Computed values

Bi4AgPt3Ba2 [P-4m2] was studied in r2SCAN+rVV10, where its reflectance at 450 nm equals 45 %, its reflectance at 550 nm equals 41 %, its reflectance at 633 nm equals 42 % and its reflectance at 650 nm equals 44 %.